With DFT (PBE), we obtain for EuSiN2 [P21/c] a mass density of 6.30 g/cm³ and a crystal binding energy relative to isolated atoms of 5.41 eV per atom.